Calculated properties

| formula | case | method | remark | mean O 1s ΔBE (initial state, same atoms, defective minus defect-free) [eV] |
|---|---|---|---|---|
| amorphous InGaZnO<sub>4</sub> | 14 O atoms (those within 4 Å of the defect) at an O vacancy holding one H (charge -1; as H on metal; the missing O was bonded to 2 In and 1 Zn; nearest metals In at 1.9 Å, Zn at 2.2 Å, In at 2.2 Å, Ga at 3.3 Å and Ga at 3.6 Å) | DFT (r2SCAN) | not checked against measurements; a learned potential made the glass; it may ionize in a larger cell; metals trap two of the electrons, and in HSE06 such forms are almost never as stable as charge +1; includes a lasting rearrangement of the glass; without the cell's charged background, about 0.2 eV higher per unit of positive charge | -0.08 |